Simulation summary

| Formula | Theory | Remark | Segregation energy from the energetically most favorable site in bulk iridium (negative if exothermic) [eV] |
|---|---|---|---|
| Pd transport along the Σ11 (113)/[1-10] symmetric tilt grain boundary in face-centred cubic Ir | DFT-PBEsol | the same calculation in r2SCAN missed its lab check | -0.22 |